1. Au$_8$Al$_3$ in #167: vdW-DF-cx (remark: doubtful: it includes the strain energy of another functional's geometry) energy of formation -0.31 eV/atom
2. YSc$_5$S$_6$ in #12: PET-MAD-S 1.6 (machine-learned potential) energy of formation -2.16 eV/atom
3. In$_2$SnBr$_2$I$_2$ in #12: PBEsol energy of formation -0.70 eV/atom
4. Fe3As in P63/mmc: MACE-MPA-0 (machine-learned potential) energy of formation 0.02 eV/atom
5. Lu$_2$Sc$_2$InN$_5$ in #5: r²SCAN energy of formation -1.69 eV/atom
6. HfSc$_2$Ru$_2$Ga in #139: r²SCAN energy of formation -0.72 eV/atom
7. La$_2$SnO$_5$ in #55: r²SCAN energy of formation -3.01 eV/atom
8. Mg$_2$BN$_2$Br in #15: PBEsol energy of formation -1.17 eV/atom
9. SnSi$_5$C$_6$ in #146: r²SCAN energy of formation -0.12 eV/atom
10. Ti$_2$Sn$_3$S$_6$Se$_4$ in #12: LDA (remark: doubtful: it includes the strain energy of another functional's geometry) energy of formation -0.71 eV/atom
11. V$_5$PtC$_2$ in #71: r²SCAN+rVV10 energy of formation -0.53 eV/atom
12. GaAl$_3$P$_2$As$_2$ in #38: vdW-DF3-opt2 energy of formation -0.51 eV/atom
13. WSSe in #58: LDA (remark: doubtful: it includes the strain energy of another functional's geometry) energy of formation -0.81 eV/atom
14. NaMg$_2$AlSe$_2$S$_2$ in #42: vdW-DF2 (remark: doubtful: it relaxed to a cell whose proportions differ from the given one's by over 8%) energy of formation -1.46 eV/atom
15. MnBi$_2$FeO$_6$ in #148: r²SCAN energy of formation -1.55 eV/atom
16. Cd4I5Br3 in Pm: PET-OMAD-S+D3(BJ) (machine-learned potential) energy of formation -0.95 eV/atom